First-principles data

At the r2SCAN meta-GGA level, Ba2SF2 [P-3m1] shows a bulk modulus of 52 GPa.

According to r2SCAN meta-GGA, Pb2SbF7 [Cmc21] has a bulk modulus of 32 GPa.

At the DFT (PBEsol) level, Ti9Hg2C6F4 [P-31m] shows a bulk modulus of 77 GPa.

According to r2SCAN meta-GGA, Y3TaO7 [C2221] has a bulk modulus of 148 GPa.

According to r2SCAN meta-GGA, FeB3 [P63/mmc] has a bulk modulus of 207 GPa.

At the r2SCAN+rVV10 level, CaAg2Cd10 [Fmmm] shows a bulk modulus of 66 GPa.

According to r2SCAN+rVV10, CdInCl3 [Pnma] has a bulk modulus of 24 GPa.

According to r2SCAN meta-GGA, Pt2ZrIn [P63/mmc] has a bulk modulus of 177 GPa.